1. Co2TaP2 (P-3m1), As-on-P substitution, 1 in 12: optB88-vdW density of states N(E) averaged over approximately E_F ± 0.4 eV 0.594 states/eV per atom
2. Mg2CdHg2Te5 (C222): PET-MAD-S 1.6 (machine-learned potential) bulk elastic modulus 38 GPa
3. In2Ga4As5Sb (Pm), Sn substituting for Ga (site 1 of 4), 1 in 8: r2SCAN meta-GGA (remark: doubtful) substitutional energy 1.0 eV
4. FeCd4OSe4 (I-4): r2SCAN meta-GGA formation energy from the elements -0.7 eV atom⁻¹
5. AlCuAgTi (P4mm): r2SCAN meta-GGA density of states N(E) averaged over approximately E_F ± 0.4 eV 0.625 states/eV per atom
6. ZnNb2Hf2 (I4/mmm): optPBE-vdW density of states N(E) averaged over approximately E_F ± 0.2 eV 1.028 states/eV per atom
7. Ta2AlTiC4 (P2/m), neutral Ta-site vacancy (site 2 of 2), 32-atom cell, from the pure elements: HSE06 hybrid DFT (remark: doubtful: it includes the strain energy of another functional's geometry) formation enthalpy 7.8 eV
8. HfFePd6 (P63/mmc), Au substituting for Pd (site 2 of 2), 1 in 24: DFT (PBEsol) density of states N(E) averaged over approximately E_F ± 0.4 eV 0.575 states/eV per atom, degree of spin polarisation around E_F -30.80 %, net magnetic moment of the simulation cell (spin only) 16.23 Bohr magnetons, highest spin moment of any atom 3.383 Bohr magnetons
9. Pd8Sn (I4/mmm): DFT (PBEsol) elastic stiffness constant C33 232.9 GPa, elastic stiffness constant C44 78.87 GPa, VRH Poisson's ratio 0.376, longitudinal acoustic velocity (polycrystalline average) 4.709 km/s, polycrystalline transverse sound velocity 2.097 km/s, Debye temperature (elastic) 285.6 K
10. V2Se3 (P21/m), Sb substituting for Se (3-fold site), 1 in 18: r2SCAN meta-GGA substitutional energy 2.0 eV
11. Ta2O5 (tantalum(V) oxide) (C2/m): GLLB-SC calculated energy band gap 5.8 eV [expt.: Ta2O5 (phase not stated): band gap 4.0 eV (n-type)]
12. In2Rh(101) surface (I4/mcm), 4.3 Å film: r2SCAN meta-GGA (remark: doubtful: it includes the strain energy of another functional's geometry) surface energy per unit area 0.9 J/m^2